Simulation summary

hydroxylated anatase TiO<sub>2</sub>(001) (4.7 terminal OH nm⁻²), reaction O-Ti(NMe2)3* + OH → O-Ti(NMe2)2(OH)* + NMe2 (ligand's substitution by a radical; following O-H* + Ti(NMe2)4 → O-Ti(NMe2)3* + HNMe2; the grafted Ti is bonded to one O of the surface), 1.28 nm² cell by r2SCAN+rVV10 (remark: the starting surface has a lower form) -> length of the newly formed Ti-O bond in the product 1.79 Å
α-cristobalite SiO2(101) with 4.9 single silanols per nm², reaction In-O-H* + Ti(OMe)4 → In-O-Ti(OMe)3* + MeOH (next cycle's ligand exchange; following O-H* + InMe3 → O-InMe2* + CH4 and then O-InMe2* + H2O → O-InMe(OH)* + CH4 and then O-InMe(OH)* + H2O → O-In(OH)2* + CH4; the grafted In is bonded to one O and one OH of the surface), 1.63 nm² cell by r2SCAN+rVV10 (remark: the starting surface has a lower form) -> new Ti-O bond length in the product 1.77 Å